HSE06//r²SCAN+rVV10 predicts that initially bare β-Si3N4(10-10), after adsorbing 4.5 HCl per nm² (1.32 nm² cell) (remark: a rebuilt layer, which a real surface needn't reach) has a vacuum-level shift ΔE_vac from the unmodified surface, with the slab-interior potential as reference of -0.55 eV. HSE06//r²SCAN+rVV10 gives initially bare monoclinic HfO2(-111), after adsorbing 3.1 HBr per nm² (1.31 nm² cell) (remark: a rebuilt layer, which a real surface needn't reach) a vacuum-level shift ΔE_vac from the unmodified surface, with the slab-interior potential as reference of 0.45 eV. r²SCAN+rVV10 predicts that hydroxylated α-Al2O3(0001) (15.3 μ-OH nm⁻²) after adsorbing 0.7 HF nm⁻² (1.37 nm² cell) (remark: a rebuilt layer, which a real surface needn't reach) has a vacuum-level shift ΔE_vac from the unmodified surface, with the slab-interior potential as reference of 0.08 eV. HSE06//r²SCAN+rVV10 gives monolayer Cl-terminated Si(111) (one Cl per top Si atom) after uptake of a further 10.4 Cl atoms per nm² (1.15 nm² cell) (remark: a rebuilt layer, which a real surface needn't reach; r2SCAN+rVV10 missed its lab check on level shifts) a vacuum-level shift ΔE_vac from the unmodified surface, with the slab-interior potential as reference of 0.23 eV. r²SCAN+rVV10 predicts that MgO(100) (initially clean) + 8.5 HBr(ads) per nm² (1.41 nm² cell) (remark: a rebuilt layer, which a real surface needn't reach) has a vacuum-level shift ΔE_vac from the unmodified surface, with the slab-interior potential as reference of 2.38 eV. rev-vdW-DF2//r²SCAN+rVV10 predicts that a reorganized amorphous InGaZnO4 surface with OH termination after HCl adsorption to a coverage of 6.9 nm⁻² (1.16 nm² cell) (remark: a rebuilt layer, which a real surface needn't reach; one patch of a glass that a learned potential made) has a vacuum-level shift ΔE_vac from the unmodified surface, with the slab-interior potential as reference of 1.90 eV. HSE06//r²SCAN+rVV10 gives initially bare rutile TiO2(110), after adsorbing 2.6 HCl per nm² (1.15 nm² cell) (remark: sensitive to the slab's thickness) a vacuum-level shift ΔE_vac from the unmodified surface, with the slab-interior potential as reference of 0.45 eV. RPBE//r²SCAN+rVV10 gives HCl/β-Ga2O3(010) (reconstructed, initially bare, HCl coverage 15.3 nm⁻²) (1.37 nm² cell) (remark: a rebuilt layer, which a real surface needn't reach) a vacuum-level shift ΔE_vac from the unmodified surface, with the slab-interior potential as reference of -0.35 eV. r²SCAN+rVV10 gives w-ZnO(10-10) (wurtzite) following HCl adsorption on the clean surface to θ = 6.0 nm⁻² (1.34 nm² cell) a vacuum-level shift ΔE_vac from the unmodified surface, with the slab-interior potential as reference of 1.41 eV. HSE06//r²SCAN+rVV10 predicts that GaN(10-10), starting from the clean surface, with 4.1 N per nm² each exchanged for 3 Cl (0.99 nm² cell) (remark: a rebuilt layer, which a real surface needn't reach) has a vacuum-level shift ΔE_vac from the unmodified surface, with the slab-interior potential as reference of 1.74 eV. rev-vdW-DF2//r²SCAN+rVV10 gives initially bare α-quartz SiO2(0001), closed by siloxane bridges, after adsorbing 3.5 HF per nm² (1.44 nm² cell) (remark: a rebuilt layer, which a real surface needn't reach) a vacuum-level shift ΔE_vac from the unmodified surface, with the slab-interior potential as reference of -0.36 eV. RPBE//r²SCAN+rVV10 gives AlN(10-10), starting from the clean surface, with 6.5 N per nm² each exchanged for 3 F (0.93 nm² cell) (remark: a rebuilt layer, which a real surface needn't reach) a vacuum-level shift ΔE_vac from the unmodified surface, with the slab-interior potential as reference of 1.94 eV. r²SCAN+rVV10 predicts that initially clean Ge(100)-p(2×2) with buckled dimers after adsorption of 0.8 HBr molecules per nm² (1.28 nm² cell) (remark: this method missed its lab check on level shifts) has a vacuum-level shift ΔE_vac from the unmodified surface, with the slab-interior potential as reference of 0.24 eV. RPBE//r²SCAN+rVV10 gives initially bare (-111)-oriented monoclinic ZrO2 with 3.0 × 10¹⁴ S atoms/cm² incorporated in place of O (1.33 nm² cell) a vacuum-level shift ΔE_vac from the unmodified surface, with the slab-interior potential as reference of 0.92 eV.